Calculations on a bromine substitutional on sulfur (Br_S) in a sheet of GaS (substitution level 1/18) with GGA-PBEsol (remark: doubtful: the moment doesn't fit the electron count, so bands are partly filled on this k-mesh) yield a net spin magnetisation per cell of 0.556 μB and a maximum site-projected spin moment of 0.056 μB.
With PET-OMat-S (machine-learned potential), we obtain for PdNiSi2 (space group P2_1/m, No. 11) a B0 of 152 GPa.
With HSE, we obtain for 4H-Ge(10-10) surface (H-capped slab of thickness 10.4 Å) a computed smallest direct gap of 1.428 eV.
With GGA-PBEsol, we obtain for wurtzite CdTe(10-10) surface (space group P6_3mc, No. 186) (15.9 Å thick) an electron affinity of 4.1 eV. In the lab, CdTe (F-43m) shows an electron affinity of 4.28 eV (p-type).
Calculations on a two-dimensional structure of MoSSe (space group P6_3mc, No. 186) (thickness 1 layer) with LDA (remark: doubtful) yield an ionization energy of 5.4 eV.
With LDA, we obtain for zincblende GaSb(110) surface (space group F-43m, No. 216) (12.8 Å thick) an ionization energy of 4.6 eV. As measured, it has an ionisation energy of 4.76 eV (single crystal, (110) face, photoelectric threshold).
With GGA-PBE, we obtain for a (001) thin film of MnTe2 (≈8 Å thick, Mn → Sn substitution at the outermost Mn sites) a net magnetization of 0.3 Bohr magnetons per atom.
With GGA-PBEsol, we obtain for KLaTi2O6 (space group I-42m, No. 121) an enthalpy of formation of -3.1 eV/atom.
With SevenNet-0+D3(BJ) (machine-learned potential), we obtain for In2Si2O7 (space group Fd-3m) an enthalpy of formation of -2.3 eV/atom.
Calculations on a sheet of HfVSe2Te2 (space group Pm) (1 layer) with PBE+D3(BJ) yield an enthalpy of formation of -0.6 eV/atom.
Calculations on N substituting for O in cubic SrTiO3 (space group Pm-3m) (1 in 24) with GGA-PBEsol yield a net spin magnetisation per cell of 1 μB and a maximum site-projected spin moment of 0.431 μB.
With HSEsol, we obtain for a two-dimensional structure of ordered W0.5Mo0.5O2 (space group Cm, No. 8) (thickness 1 layer) a computed band gap Eg of 1.8 eV.
Calculations on MnFePtCo(110) surface (space group P4mm, No. 99) (6.1 Å thick) with GGA-PBE yield a work function of 4.8 eV.
Calculations on Bi2P2Te2S (space group P2/m, No. 10) with GGA-PBE (remark: doubtful: it includes the strain energy of another functional's geometry) yield an enthalpy of formation of 0.2 eV/atom.
With LDA, we obtain for a two-dimensional structure of WSeTe (space group P-3m1, No. 164) (layer count 4) a computed smallest direct gap of 1.285 eV.
With r²SCAN, we obtain for a tellurium substitutional on chlorine (Te_Cl) in H4CoO2Cl2 (space group C2/m, No. 12) (x_Te = 25%) a net spin magnetisation per cell of 5 μB and a maximum site-projected spin moment of 2.501 μB.